Mn3K2F12 in R-3m, no. 166 / the learned potential PET-OMATPES / energy above the crystal of the most stable alternative structure found, with both relaxed and evaluated by a machine-learned potential -7 meV per atom